{"compound": "a free-standing (001) film of 6 cation layers cut from θ (C2/m) Al2O3", "system": "indexed on a 11.8 × 2.9 × 5.6 Å cell, bare", "method": "r2SCAN on r2SCAN+rVV10 geometries", "remark": "not checked against measurements; it may have no barrier to the lower form; only metastable", "surface energy (mean of both faces) [J/m2]": 2.50, "energy relative to the bulk α (corundum, R-3c) phase [meV per cation]": 499.8, "magnitude of the difference between its faces' vacuum levels [eV]": 0.00}